DFT results

ωB97M-V/SMD//B3LYP-D4 gives the aqueous cleavage of the Si-H bond of Si(SiH3)2(OH)-H (a cluster model of silicon) by HF2⁻ (3 further explicit waters, etchant at 1 mol/L, associative path) (remark: this method missed its lab check) a relative Gibbs energy of the pre-reactive complex (25 °C, separated reactants as zero) of 16.9 kJ mol⁻¹, a relative Gibbs energy of TS1 (Si-F formation, 25 °C, separated reactants taken as zero) of 50.7 kJ mol⁻¹, a relative Gibbs energy of the intermediate adduct (25 °C, separated reactants taken as zero) of 31.9 kJ mol⁻¹, a ΔG(TS2, Si–H cleavage + H transfer) vs. separated reactants at 25 °C of 48.8 kJ mol⁻¹ and a relative free energy of the product complex (PC) at 25 °C, with the sum of the isolated reactants set to zero of -60.0 kJ mol⁻¹.
r2SCAN-D4/SMD//B3LYP-D4 gives the oxidation of Si(SiH3)(SnH3)(OH)-H (a cluster analogue of SiGeSn) at its Si-H bond by ethaneperoxoic acid in aqueous media (stepwise oxidation mechanism, 3 additional explicit waters, etchant concentration 1 mol/L) (remark: this method missed its lab check) a relative Gibbs energy of the pre-reactive complex (25 °C, separated reactants as zero) of 14.9 kJ mol⁻¹, a G_rel of the 1st TS (Si–O formation with 2-fold H transfer, 25 °C, separated reactants as reference) of 55.0 kJ mol⁻¹, a relative Gibbs energy of the intermediate adduct (25 °C, separated reactants taken as zero) of 43.5 kJ mol⁻¹, a G(TS2) − G(separated reactants) for H–O bond making, Si–H and O–O bond breaking and H transfer at 25 °C of 57.1 kJ mol⁻¹ and a relative free energy of the product complex (PC) at 25 °C, with the sum of the isolated reactants set to zero of -414.1 kJ mol⁻¹.
r2SCAN-D4/SMD//B3LYP-D4 predicts that HF-induced Hf–N bond rupture in the oxidized hafnium nitride surface model Hf(OH)3-NHHf(OH)3 under aqueous conditions (extra explicit waters: 3, etchant: 1 M, path: new group binds to the metal first) (remark: this method missed its lab check; includes the metal's uptake of water; the metal may hold too few waters; forms with a further bridge, which can be much lower, were left out) has a relative Gibbs energy of the pre-reactive complex (25 °C, separated reactants as zero) of -151.7 kJ mol⁻¹, a relative Gibbs energy of TS1 (Hf-F formation, 25 °C, separated reactants taken as zero) of -136.4 kJ mol⁻¹, a G_rel of the intermediate after coordination of a new non-water ligand to the metal and before bond cleavage (25 °C, reference: separated reactants) of -184.7 kJ mol⁻¹ and a relative free energy of the product complex (PC) at 25 °C, with the sum of the isolated reactants set to zero of -243.8 kJ mol⁻¹.
r2SCAN-D4/SMD//B3LYP-D4 predicts that the aqueous cleavage of the Si-O bond of Si(OSiH3)3-OH (a cluster model of SiO2) by two HF (3 further explicit waters, etchant at 1 mol/L, its parts already together, associative path) (remark: this method missed its lab check) has a relative Gibbs energy of the pre-reactive complex (25 °C, separated reactants as zero) of 22.5 kJ mol⁻¹, a relative Gibbs energy of TS1 (Si-F formation, 25 °C, separated reactants taken as zero) of 60.3 kJ mol⁻¹, a relative free energy ΔG of the adduct IM1 at 25 °C (separated reactants taken as zero) of 43.0 kJ mol⁻¹, a Gibbs free energy of TS2 (2 H transfers) relative to the separated reactants at 25 °C of 39.7 kJ mol⁻¹, a relative Gibbs energy of the adduct INT2 (25 °C, separated reactants as zero) of 29.2 kJ mol⁻¹ and a free energy of the third transition state (Si-O bond breaking) with respect to the isolated reactants at 25 °C of 42.5 kJ mol⁻¹.